formula; system; functional; remark; log10 of an upper bound on the high-pressure rate constant in s⁻¹ (200 °C); log10 of an upper bound on the high-pressure rate constant in s⁻¹ (300 °C); log10 of an upper bound on the high-pressure rate constant in s⁻¹ (400 °C)
gas-phase reaction Ge(NMe2)(OiPr)3 → Ge(NMe2)(OiPr)2 + OiPr; -; a collision-limit estimate on r2SCAN-D4//PBE0-D3(BJ); not checked against measurements; -17.4; -10.7; -6.0
gas-phase reaction GeCl3(OiPr) → GeCl2(OiPr) + Cl; -; a collision-limit estimate on ωB97M-V//PBE0-D3(BJ); not checked against measurements; -24.1; -16.8; -11.8
the gas-phase reaction WEt5 → WEt4 + Et; -; a collision-limit estimate on PBE0-D3(BJ); not checked against measurements; 4.2; 6.9; 8.9
gas-phase reaction SiH3(dmp) → SiH3 + dmp; dmp: 3-dimethylaminopropyl; a collision-limit estimate on ωB97M-V//PBE0-D3(BJ); not checked against measurements; -20.6; -13.5; -8.6
gas-phase reaction TeHEt → TeH + Et; -; a collision-limit estimate on r2SCAN-D4//PBE0-D3(BJ); "not checked against measurements; spin-orbit coupling is treated only roughly"; -3.3; 0.4; 2.9
gas-phase reaction MnI(CO)5 → MnI(CO)4 + CO; -; a collision-limit estimate on ωB97M(2)//PBE0-D3(BJ); not checked against measurements; 2.3; 5.2; 7.2
gas-phase reaction Ru(C6H6)(cod) → Ru(cod) + C6H6; cod: 1,5-cyclooctadiene; a collision-limit estimate on ωB97M(2)//PBE0-D3(BJ); "not checked against measurements; far from the other functionals"; -13.8; -8.1; -4.0
gas-phase reaction SbMe → Sb + Me; -; a collision-limit estimate on ωB97M(2)//PBE0-D3(BJ); not checked against measurements; -7.2; -3.2; -0.3
gas-phase reaction GaH2(NCO) → GaH2 + NCO; -; a collision-limit estimate on r2SCAN-D4//PBE0-D3(BJ); not checked against measurements; -29.9; -21.6; -15.8
the gas-phase reaction InHMe2 → InHMe + Me; -; a collision-limit estimate on ωB97M(2)//PBE0-D3(BJ); not checked against measurements; -12.1; -6.8; -3.1
gas-phase reaction WOCl4(NH2Me) → WOCl4 + MeNH2; -; a collision-limit estimate on r2SCAN-D4//PBE0-D3(BJ); not checked against measurements; 7.2; 9.1; 10.4
gas-phase reaction [TaF5]2 → 2 TaF5; -; a collision-limit estimate on ωB97M(2)//PBE0-D3(BJ); not checked against measurements; 6.0; 8.2; 9.7
gas-phase reaction Ti(NMe2)3(Me-amd) → Ti(NMe2)2(Me-amd) + NMe2; Me-amd: N,N'-dimethylacetamidinato; a collision-limit estimate on PBE0-D3(BJ); not checked against measurements; -7.2; -2.4; 1.0
the gas-phase reaction Si(CF3)(NMe2)3 → Si(NMe2)3 + CF3; -; a collision-limit estimate on r2SCAN-D4//PBE0-D3(BJ); not checked against measurements; -19.3; -12.5; -7.7
gas-phase reaction TiF(OH)3 → TiF(OH)2 + OH; -; a collision-limit estimate on ωB97M-V//PBE0-D3(BJ); not checked against measurements; -28.7; -20.5; -14.8
gas-phase reaction GeCl3(StBu) → GeCl3 + StBu; -; a collision-limit estimate on ωB97M-V//PBE0-D3(BJ); not checked against measurements; -13.2; -7.5; -3.5